Simulation summary

Ba2Rh2Zn (R-3m), -2.4% biaxial strain in the (0001) plane, other dimensions held | DFT-r2SCAN (remark: doubtful) | density of states within about 0.2 eV of the Fermi level 0.702 states/eV per atom
HfZrAu4Cu2Zn4 (C2/m) | r²SCAN+SOC (remark: doubtful: the cell and its end members may not have kept one structure) | energy of mixing from ZrAu2CuZn2 and HfAu2CuZn2 in the P-3m1 structure 0.315 meV/atom
Hf3SrBaSe8 (No. 8) | MACE-MPA-0 (machine-learned potential) (remark: without LO-TO splitting) | highest zone-center phonon frequency 197 cm-1
ordered Sc0.5Ga0.5N (No. 166), +0.8% uniaxial strain along [11-20] | optB86b-vdW | energy relative to the unstrained cell 0.543 meV/atom | uniaxial stress, positive in tension 2.189 GPa
GaRhMg (No. 189) | DFT-r2SCAN | volume 16.2 Å³/atom
Mg2Nb2S7 (C2/m) | optB86b-vdW (remark: doubtful: it includes the strain energy of another functional's geometry) | formation energy -1.02 eV/atom
IrHfCa (No. 129) | DFT (LDA) | formation energy -0.58 eV/atom
Al2PBi (Pmc21) | DFT-PBEsol | computed smallest direct gap 0.294 eV
MoV2Si (No. 131) | DFT-HSE06 (remark: doubtful: it includes the strain energy of another functional's geometry) | formation energy -0.54 eV/atom
BaB2PbO6 (No. 148) | v2-sregTM | mean electron effective mass 0.81 m_e
Sr2HfSnO6 (C2/m), on the lattice of Sr2TiSnO6 | DFT-PBEsol (remark: without LO-TO splitting) | highest zone-center phonon frequency 854 cm-1
tantalum nitride (No. 221), on the lattice of WN | DFT-r2SCAN | mean distance to the nearest neighbour 2.050 Å | mean distance from the Ta site to its 4 nearest neighbours 2.050 Å
palmierite-type strontium orthovanadate, -1.2% biaxial strain in the (0001) plane | DFT-r2SCAN | strain normal to the (0001) plane 0.772 %
tI16-B2CO, at 10 GPa | vdW-DF2 | computed band gap 3.44 eV
ZrSc2N (No. 71) | DFT-PBEsol | lowest optical phonon at the zone centre (negative if imaginary) 165.8 cm⁻¹
Pb2CaMoO6 (C2/m), on the lattice of Ba2CaMoO6 | HISS | lowest optical phonon at the zone centre (negative if imaginary) -79.45 cm⁻¹
NiIr2W (No. 123) | SOGGA | density of states within about 0.2 eV of the Fermi level 0.978 states/eV per atom | mean Fermi velocity 2.895 10⁵ m/s
MgZnSi2P4 (I-4) | DD-r²SCANH+SOC | computed band gap 2.16 eV
InOsMoLi (No. 216) | PBEsol+DMFT | largest lasting moment of a d shell in the paramagnet 0.064 μB | largest instantaneous moment of a d shell 1.764 μB | mass enhancement of the quasiparticles 1.073
Sr3CaF8 (I4/mmm) | SOGGA | formation energy -3.89 eV/atom
PdZr2H2 (No. 139) | revTPSS | density of states within about 0.2 eV of the Fermi level 0.692 states/eV per atom
HfSc2O (No. 194) | DFT-r2SCAN | volume 17.1 Å³/atom
ScRbGeCl6 (No. 149) | DFT-PBEsol | elastic constant C33 14.64 GPa | elastic constant C44 6.53 GPa | Poisson's ratio (Hill average) 0.347 | longitudinal speed of sound in a polycrystal 3.044 km/s | transverse speed of sound in a polycrystal 1.474 km/s | elastic Debye temperature 157.3 K
HgPd7 (No. 225) | DFT-HSE06 (remark: without LO-TO splitting) | highest zone-center phonon frequency 209 cm-1